First-principles data

Crystal & Space group & Theory & Minimum Sn–Se interatomic distance [Å] & Minimum Sn–S interatomic distance [Å] \\
\hline
ordered Sn2Se2.5S0.5 & C2/m, no. 12 & r2SCAN+rVV10 & 2.71 & 2.83 \\